First-principles data

GGA-PBEsol predicts that InBSb2 in R3m has an E_f of 0.44 eV/atom. r²SCAN gives TiMg₂O₄ in Fd3̄m (10 GPa) a theoretical band gap of 5.12 eV. rev-vdW-DF2 predicts that MoWTe₄ in P6̄m2 (1 GPa) has an a of 3.532 Å, a c-axis lattice parameter of 13.88 Å, a ρ of 8.746 g/cm³, a mean NN distance of 2.736 Å, a shortest Mo–X distance (X in the first shell) of 2.733 Å and a largest Mo–ligand distance in the first coordination shell of 2.733 Å. PBE+rVV10L+U predicts that CuPdCs₂F₆ in Fm3̄m has a theoretical band gap of 0.00 eV.